Computed values

* Zn3Hg3Mg2Se8 (P3m1, #156): DFT-r2SCAN reciprocal of the direction-averaged inverse hole effective mass 0.236 mₑ